DFT results

1. Fe2GaSb [P21], -0.8% biaxial strain in the (001) plane: PBE longest Sb bond length in the first coordination shell 3.115 Å, relative change in the (001) interplanar spacing 0.699 %
2. Mg<sub>4</sub>CdS<sub>5</sub> [R3m]: PBEsol D<sub>calc</sub> 2.673 g/cm³, average nearest-neighbor distance 2.453 Å, cell parameter a 4.036 Å, c-axis length 48.89 Å, mean bond length between the Mg site and its 4 nearest neighbours 2.451 Å
3. BiMnS<sub>2</sub>Cl [C2/m], biaxially strained by +1% in the (001) plane: SCAN net magnetization 1.0 μ_B/atom
4. TaWSeTe<sub>3</sub> [P3m1]: r²SCAN density of states N(E) averaged over approximately E<sub>F</sub> ± 0.2 eV 0.526 states/eV per atom
5. ZnSiN2 [P-6m2]: r²SCAN+rVV10 E<sub>form</sub> 0.3 eV/atom
6. MgZnTi2O6 [R3], +1% biaxial strain in the (0001) plane, other dimensions held: PBE total energy per atom referenced to zero strain 2.575 meV per atom, average in-plane stress (tensile positive) 4.347 GPa
7. Cs2PbSnCl6 [P4/m], -1% uniaxial strain along [110]: PBEsol calculated smallest direct gap 1.256 eV
8. Nb2AlC MAX phase [P63/mmc], at 6 GPa: PBEsol density of states N(E) averaged over approximately E<sub>F</sub> ± 0.2 eV 0.386 states/eV per atom